{"formula": "(1 1 1)-oriented L12 Pt3Cr surface", "case": "4.5 Å thick film", "xc": "DFT-PBEsol", "density of states within about 0.2 eV of the Fermi level [states/eV per atom]": 1.585, "spin polarisation near the Fermi level [%]": 34.00, "largest spin moment on one atom [μB]": 2.754}
{"formula": "SiSbSe3", "case": "neutral vacant Se site in a sheet, 30-atom host supercell", "xc": "HISS+SOC", "electron affinity [eV]": 4.45}
{"formula": "Pd2Al", "sg": "Pnma", "case": "(001) surface, 15.6 Å film", "xc": "HSE03", "remark": "doubtful: it includes the strain energy of another functional's geometry", "surface energy [J/m2]": 1.70}
{"formula": "TaNb3C2", "sg": "Pmn21", "xc": "hybrid DFT (HSE06)", "theoretical band gap [eV]": 0.00}
{"formula": "MnCl2Br2", "sg": "P-1, No. 2", "case": "neutral H interstitial, 30-atom supercell, referenced to the pure elements", "xc": "PET-OMat-S (machine-learned potential)", "remark": "doubtful: it includes the strain energy of another functional's geometry", "defect formation energy [eV]": -0.29}
{"formula": "(0 1 0)-oriented cobalt arsenide sulfide surface", "sg": "Pca21, No. 29", "case": "5.5 Å thick film", "xc": "hybrid DFT (HSE06)", "theoretical band gap [eV]": 1.28, "measured": "bulk CoAsS (cobaltite, Pca21): band gap = 0.5 eV"}
{"formula": "nickel cyanamide", "sg": "Cmcm, No. 63", "case": "neutral vacant Ni site, 32-atom host supercell", "xc": "PBEsol+DMFT", "largest lasting moment of a d shell in the paramagnet [μB]": 1.427, "largest instantaneous moment of a d shell [μB]": 1.661}
{"formula": "ScAgH4Cr2O10", "sg": "P-1", "case": "V substituting for Cr, 1 in 6", "xc": "DFT (r2SCAN)", "net spin moment of the cell [μB]": 1, "largest spin moment on one atom [μB]": 0.455}
{"formula": "(1 0 0)-oriented NbNaK2Se4 surface", "sg": "I-42m, No. 121", "case": "8.0 Å thick film", "xc": "hybrid DFT (HSE06)", "remark": "doubtful: the cells may differ in a second way, such as a distortion that only some of them made, so their differences needn't come from the stated change", "theoretical smallest direct gap [eV]": 2.627}
{"formula": "Rh3V2Mg", "sg": "P4/mmm, No. 123", "xc": "optB88-vdW", "remark": "doubtful: it includes the strain energy of another functional's geometry", "energy of formation [eV/atom]": -0.39}
{"formula": "Y4AuAg3", "sg": "P4/mmm", "case": "neutral Ag vacancy (site 1 of 2), 32-atom cell, from the pure elements", "xc": "DFT (r2SCAN)", "defect formation energy [eV]": 1.41}
{"formula": "YbPd2", "sg": "Fd-3m", "xc": "SevenNet-l3i5 (machine-learned potential)", "volume [Å³/atom]": 18.8}
{"formula": "Al6Zn2Ni", "sg": "P31m, No. 157", "xc": "r2SCAN+rVV10", "density of states within about 0.4 eV of the Fermi level [states/eV per atom]": 0.282}
{"formula": "Y2Cu2Ga", "sg": "Immm", "case": "(100) surface, 8.2 Å film", "xc": "hybrid DFT (HSE06)", "density of states within about 0.2 eV of the Fermi level [states/eV per atom]": 0.658}
{"formula": "(10-11)-oriented Ni7Mo6 surface", "sg": "R-3m, No. 166", "case": "4.0 Å thick film", "xc": "r2SCAN+rVV10", "work function [eV]": 4.44}
{"formula": "Mo4WNb2", "sg": "Fmm2, No. 42", "xc": "hybrid DFT (HSE06)", "density of states within about 0.4 eV of the Fermi level [states/eV per atom]": 0.443}
{"formula": "(10-10)-oriented Sn4AuPd6Cu surface", "sg": "P-3m1, No. 164", "case": "7.8 Å thick film", "xc": "DFT-PBEsol", "theoretical band gap [eV]": 0.00}
{"formula": "BiRh2La5", "sg": "Fmmm, No. 69", "case": "substitutional Sb on the Bi site, sublattice concentration 1/4", "xc": "r2SCAN+rVV10", "theoretical gap between filled and empty levels [eV]": 0.000}
{"formula": "Al3AgP2Te2", "sg": "P-4m2, No. 115", "xc": "hybrid DFT (HSE06)", "mean electron mass [m_e]": 0.40}
{"formula": "Tl5BiTe4", "sg": "C2/m", "case": "(010) surface, 9.0 Å film", "xc": "DFT (LDA)", "ionization energy [eV]": 4.54}
{"formula": "(10-10)-oriented AuIr2La3Mg3 surface", "sg": "P-62m, No. 189", "case": "6.5 Å thick film", "xc": "DFT-PBEsol", "work function [eV]": 2.78}
{"formula": "(0 0 1)-oriented CsO4Br surface", "sg": "I41/amd, No. 141", "case": "11.1 Å thick film", "xc": "SevenNet-l3i5 (machine-learned potential)", "surface energy [J/m2]": 0.07}
{"formula": "(11-20)-oriented Pt2TiZrSi2 surface", "sg": "R3m, No. 160", "case": "6.3 Å thick film", "xc": "DFT-PBEsol", "surface energy [J/m2]": 2.21}
{"formula": "WCa3N3", "sg": "P63/m, No. 176", "xc": "DFT-PBEsol", "lowest optical phonon at the zone centre (negative if imaginary) [cm⁻¹]": 88.08}